Simulation summary

Q: What does DFT (r2SCAN) give for hexagonal scandium arsenide (Sc5As3) (P63/mcm)?
A: The maximum local spin magnetic moment μ_spin within a sphere is 0.26 μB.